Compound & Space group & Case & Theory & Remark & Result \\
\hline
(101) SnHfO$_{4}$ surface & I4$_{1}$/amd, #141 & 9.7 Å thick film & vdW-DF-cx & doubtful: it includes the strain energy of another functional's geometry & surface energy 1.20 J/m^2 \\
NaK & Pm-3m, #221 & - & PBE & - & average volume per atom 51.7 A^3/atom \\
ReMgSr$_{2}$O$_{6}$ & Fm-3m, #225 & oxygen-site nitrogen, on 1 of 24 sublattice sites & PBE & - & unit-cell parameter a 7.966 angstrom; average bond length at the dopant site (2 nearest neighbors) 1.948 angstrom; change in average atomic volume 0.331 % \\
AlBAsSb & R3m, #160 & neutral arsenic-site vacancy, 28-atom cell, chemical potentials of the pure elements & PET-OMat-S (machine-learned potential) & - & formation energy E$_{f}$ 2.79 eV \\
(100) dirubidium trisulfide surface & Cmc2$_{1}$, #36 & 3.8 Å thick film & HSE06@PBE & - & theoretical direct gap E$_{g}$,dir 2.578 eV \\
LuZrAu4 & C2/m & (100) surface, 4.4 Å film & r²SCAN & doubtful: it includes the strain energy of another functional's geometry & surface energy 1.38 J/m^2 \\
WTiSi2 & P-6m2 & Ga substituting for Si, 5.56% Ga & PBE & - & electronic DOS in a window of about ±0.4 eV centered on the Fermi energy 0.527 states/eV per atom \\
brookite titanium(IV) oxide & Pbca, #61 & titanium-site zirconium, on 1 of 16 sublattice sites & MACE-MPA-0 (machine-learned potential) & - & substitution energy E$_{sub}$ -0.66 eV \\